First-principles data

HSE06 predicts that Y4N2Te3 (space group P21/c) has a computed min. direct gap of 2.41 eV, a computed band gap in the presence of spin-orbit coupling of 2.18 eV and a computed minimum direct band gap with spin-orbit coupling of 2.32 eV.
r²SCAN+U+rVV10 predicts that Rb₂NaCrI₆ (space group No. 12) has a mean Bader charge on rubidium atoms of 0.85 e, a mean Bader charge on sodium atoms of 0.85 e, a mean Bader charge on chromium atoms of 1.27 e and a mean Bader charge on iodine atoms of -0.64 e.